Calculated properties

With Boltzmann equation in r2SCAN, we obtain for Ba6Ga2O (space group P21/c, no. 14) a share of the lattice thermal conductivity that is tunnelling between modes at 300 K by the Boltzmann equation in r2SCAN of 18.09 % and a mean width of the phonons, as a share of their frequency, in r2SCAN at 300 K of 5.1 %.
Calculations on Al2SiS (space group I-42d, no. 122) with Boltzmann equation in r2SCAN yield a share of the lattice thermal conductivity that is tunnelling between modes at 300 K by the Boltzmann equation in r2SCAN of 1.30 %, a ratio of the best direction's lattice thermal conductivity to the worst's at 300 K by the Boltzmann equation in r2SCAN of 1.02, a lattice thermal conductivity in its worst direction at 300 K by the Boltzmann equation in r2SCAN of 23.68 W/(m K), a mean width of the phonons, as a share of their frequency, at 300 K by the Boltzmann equation in r2SCAN of 0.85 % and a mean lattice thermal conductivity in r2SCAN at 300 K of 23.99 W/(m K).